Calculated properties

glassy InGaZnO4, In atom (bonded to 6 O; 3.08 Å from the defect) at interstitial H (charge +1; as a hydroxyl; nearest metals Ga at 2.4 Å, Zn at 2.5 Å, Zn at 2.7 Å, Zn at 2.8 Å and Ga at 2.9 Å) | LAK on r2SCAN geometries (remark: such values missed their lab check, which had only other elements; a learned potential made the glass; includes a lasting rearrangement of the glass) | quadrupole coupling C_Q of ¹¹⁵In: -76 MHz